First-principles data

[DFT-r2SCAN] CsKZn2Bi2 in P-3m1: cell volume per atom = 36 A^3/atom